DFT results

compound, space group, method, energy of formation [eV per atom]
trigonal CoAg6Sn, P3, r²SCAN, 0.06